DFT results

Task: estimate the PBEsol result for orthorhombic Sn₂CuAu in Pmma.
Answer: V/N 21 A^3/atom